DFT results

We ran HSE06@PBE on ordered MoSe0.75Te1.25 in Pm (-3% biaxial strain in the (001) plane) and found that its calculated electronic band gap is 1.1 eV.
We ran LDA+SOC on La3Si2N3O4 in Immm and found that its calculated electronic band gap is 0.9 eV.
We ran PBE on WTeO6 in P4mm and found that its calculated electronic band gap is 0.0 eV.
We ran PBE0 on Sn2LaNaO6 in P4/mmm (at 9 GPa) and found that its calculated electronic band gap is 4.5 eV.